{"compound": "Sn₃La₅", "space_group": "P6₃/mcm, no. 193", "method": "PET-OMat-S (machine-learned potential)", "Hill shear modulus [GPa]": 22.55, "aggregate Young's modulus Y (VRH) [GPa]": 57.41, "elastic stiffness constant C11 [GPa]": 83.76, "elastic stiffness constant C12 [GPa]": 33.25, "elastic stiffness constant C13 [GPa]": 27.67, "elastic stiffness constant C33 [GPa]": 49.70}